Computed values

formula; case; theory; remark; result
Cl at the coincidence-site interface formed by Ru(0001) and 3C-SiC(111) with Si termination; substituting on the most compressed Ru site, one solute atom per 0.76 nm², matched at 4:3 surface cells, rotated by 30°, SiC strained by 1.4% and 1.4%; r²SCAN; "not checked against measurements; an idealized interface, with no sites tried inside the SiC"; segregation energy from a substitutional site in bulk Ru (negative if bound) -0.21 eV
Ni at the symmetric [1-210] tilt grain boundary with (10-11) boundary plane in hcp Ru; one solute atom per 0.66 nm²; PBEsol; the same calculation in r2SCAN missed its lab check; segregation energy from a substitutional site in bulk Ru (negative if bound) (most stable site) -0.50 eV
interfacial Cu at coincident Ru(0001)/TaN(0001) (WC type, N-terminated); one solute atom per 1.01 nm², matched at 16:13 surface cells, rotated by 13.9°, TaN strained by 2.2% and 2.2%; RPBE; "not checked against measurements; an idealized interface, with no sites tried inside the TaN"; segregation energy from a substitutional site in bulk Ru (negative if bound) (most stable site) -0.84 eV
Co at the coincidence boundary between Ru (0001) and trigonal α-quartz SiO2 (0001) terminated by O; one solute atom per 0.82 nm², matched at 13:4 surface cells, rotated by 13.9°, SiO2 strained by -0.9% and -0.9%; PBEsol; "not checked against measurements; an idealized interface, with no sites tried inside the SiO2"; segregation energy from a substitutional site in bulk Ru (negative if bound) (most stable site) -0.42 eV